Simulation summary

Crystal; Space group; Case; Functional; Result
RuRhFe2P4; Pm; -; r²SCAN; energy of formation -0.53 eV/atom
ScHfZn2; P4/mmm; -; SevenNet-l3i5 (machine-learned potential); volume 18.4 Å³/atom
NiIrY2; Fm-3m; (110) slab, 4.8 Å film; r²SCAN; work function 2.95 eV
Ga3PAsSb; P3m1; Ge_P defect (site 1 of 2), 1 in 8; PET-OMat-S (machine-learned potential); substitution energy 0.73 eV
CoIr2Ru3; P-3m1; (10-10) slab, 4.6 Å film; BEEF-vdW; "density of states within about 0.2 eV of the Fermi level 1.598 states/eV per atom; spin polarisation near the Fermi level 5.20 %; largest spin moment on one atom 1.647 μB"
RaMg2S3; Immm; (010) surface, 13.0 Å film; GGA-PBEsol; ionization energy 4.73 eV
SnBa4P; P4/mmm; -; r²SCAN; energy of formation -0.86 eV/atom
Co3Hf2Sc2; R-3m; (10-11) slab, 11.2 Å film; r²SCAN; work function 3.20 eV